Calculated properties

With MACE-MPA-0 (machine-learned potential), we obtain for Pb₂CoLi₆ (space group P6̄2m) a heat of formation of -0.01 eV atom⁻¹.

With PBE+U, we obtain for FeAl3O6 (space group Pc) a heat of formation of -2.98 eV atom⁻¹.

Calculations on VWSeTe₃ (space group P3m1) with GGA-PBE (remark: doubtful: it includes the strain energy of another functional's geometry) yield a heat of formation of -0.29 eV atom⁻¹.

With DFT-LDA, we obtain for BiAgO₂ (space group P4mm) a heat of formation of -0.82 eV atom⁻¹.

With optB88-vdW, we obtain for NbTaSi₄ (space group P2) (remark: doubtful: it includes the strain energy of another functional's geometry) a heat of formation of -0.34 eV atom⁻¹.

With r²SCAN, we obtain for ScInAl2O6 (space group P-3m1) a heat of formation of -3.06 eV atom⁻¹.

Calculations on AlGaNP (space group P3m1) with LAK (remark: doubtful: it includes the strain energy of another functional's geometry) yield a heat of formation of -0.58 eV atom⁻¹.

Calculations on MgCd2ZnTe4 (space group Cm) with optB88-vdW (remark: doubtful: it includes the strain energy of another functional's geometry) yield a heat of formation of -0.54 eV atom⁻¹.

With GGA-PBE, we obtain for CSi₁₁ (space group Cm) a heat of formation of 0.12 eV atom⁻¹.

With GGA-PBE, we obtain for ZnMg₃S₂Se₂ (space group I4/mmm) a heat of formation of -1.09 eV atom⁻¹.

Calculations on Sn₂SbAuSe₅ (space group P3m1) with r²SCAN (remark: doubtful: it includes the strain energy of another functional's geometry) yield a heat of formation of -0.20 eV atom⁻¹.

Calculations on W₂Ta₂Se₇Te (space group P1) with rev-vdW-DF2 (remark: doubtful: it includes the strain energy of another functional's geometry) yield a heat of formation of -0.60 eV atom⁻¹.

Calculations on SnTiBa₂O₆ (space group Pmm2) with optB86b-vdW yield a heat of formation of -2.94 eV atom⁻¹.

With GGA-PBEsol, we obtain for GaIn₂BTe₆ (space group P6̄m2) a heat of formation of 0.19 eV atom⁻¹.

Calculations on Al₂RhIr (space group P4/mmm) with WC yield a heat of formation of -1.00 eV atom⁻¹.

With GGA-PBE, we obtain for TaVN2 (space group Imm2) a heat of formation of -1.15 eV atom⁻¹.

Calculations on AlB₃P₄ (space group Imm2) with r²SCAN (remark: doubtful: it includes the strain energy of another functional's geometry) yield a heat of formation of 0.14 eV atom⁻¹.

Calculations on KLiBr₂ (space group P4/mmm) with GGA-PBE yield a heat of formation of -1.52 eV atom⁻¹.

With GGA-PBEsol, we obtain for TeSe (space group I4/mmm) a heat of formation of 0.04 eV atom⁻¹.

With PET-OMAD-S (machine-learned potential), we obtain for SiGe₂P₄ (space group P2₁/m) a heat of formation of 0.18 eV atom⁻¹.

With MACE-MPA-0 (machine-learned potential), we obtain for IrCu5 (space group R-3m) a heat of formation of 0.38 eV atom⁻¹.

Calculations on Co₄TaScLi₂ (space group R3̄m) with GGA-PBEsol (remark: doubtful: it includes the strain energy of another functional's geometry) yield a heat of formation of 0.04 eV atom⁻¹.

Calculations on Mg₆S₅Se (space group P3m1) with GGA-PBEsol yield a heat of formation of -1.38 eV atom⁻¹.

Calculations on Sn₂CaBaO₆ (space group P4/mmm) with GGA-PBEsol yield a heat of formation of -2.24 eV atom⁻¹.